Simulation summary

Q: What does r2SCAN give for GaAs (F-43m) with a substitutional tin concentration of 1.4×10²¹ cm⁻³ (6.25% of the arsenic sublattice) (periodic neutral impurities, r2SCAN lattice of the undoped host, spin-orbit coupling neglected) (remark: the same calculation in HSE06 missed its lab check)?
A: The computed bandgap shift upon doping, measured between the host-like band edges is -0.172 eV.